Crystal, Space group, Theory, Result
AgGaI2Br2, P1, r2SCAN+rVV10, nearest neighbours (Ga–Br) 2.36 Å; nearest neighbours (Ga–I) 2.55 Å; nearest neighbours (Ag–Br) 2.71 Å
Sr3Cr2TiO9, C2, r2SCAN+U, elastic constant (C44) 117 GPa; elastic constant (C55) 115 GPa; elastic constant (C66) 122 GPa; elastic constant (C15) -3.3 GPa; elastic constant (C25) 6.4 GPa; elastic constant (C35) 2.0 GPa
C8H12Cl3N5Os, C2/c, r2SCAN+rVV10, hole mass (at 9° from a) 7.3 m_e; hole mass (at 9° from the normal to the ab plane) 19 m_e; hole mass (along b) 33 m_e
Mg5VCl12, C2/m, r2SCAN+U+rVV10, electron mass within layers 36 m_e; electron density of states mass 19 m_e; effective density of conduction states at 300 K 2e+21 per cm³; distance to the next conduction band of its spin 0.00 eV; hole mass 26 m_e; hole mass within layers 17 m_e
CaMn3O6, P21/c, r2SCAN+U, bulk modulus 134 GPa
SrCu2(BO3)2 (SCBO), I-42m, r2SCAN, mean electron mass 3.60 m_e
V3Ru4Si, R-3m, r2SCAN, mean Bader charge (V) 1.12 e; mean Bader charge (Ru) -0.94 e; mean Bader charge (Si) 0.41 e
LiAgCuCl4, Imma, r2SCAN+U, mean Bader charge (Li) 0.91 e; mean Bader charge (Ag) 0.63 e; mean Bader charge (Cu) 1.03 e; mean Bader charge (Cl) -0.64 e
YAu3In, Pmmn, r2SCAN, volume 21.1 Å³/atom
Cs8Ag2HgO, P-1, r2SCAN, volume 57.2 Å³/atom
Y2Pt6Si, C2/m, r2SCAN, "electrons per atom (filled shells, Y 4d) 2.0; band centre from the Fermi level (filled shells, Y 4d) -3.41 eV; electrons per atom (filled shells, Pt 5d) 9.0; band centre from the Fermi level (filled shells, Pt 5d) -3.59 eV; electrons per atom (filled shells, Si 3p) 2.7; band centre from the Fermi level (filled shells, Si 3p) -5.05 eV"
Mg2Co3Ga, P63/mmc, r2SCAN, nearest neighbours (Co–Co) 2.39 Å; nearest neighbours (Co–Ga) 2.47 Å; nearest neighbours (Mg–Co) 2.85 Å
La2MgAg4Ga3, P-4m2, r2SCAN, nearest neighbours (Ag–Ga) 2.55 Å; nearest neighbours (Mg–Ag) 2.69 Å; nearest neighbours (La–Ga) 3.36 Å
K2TeO2F4, I4/m, r2SCAN, electron mass (in the ab plane) 1.0 m_e; electron mass (along c) 0.83 m_e
C10H6CdN10O6, C2/c, r2SCAN+rVV10, electron mass (along c) 29 m_e
Ta5Al, Cmmm, r2SCAN, nearest neighbours (Ta–Ta) 2.79 Å; nearest neighbours (Ta–Al) 2.84 Å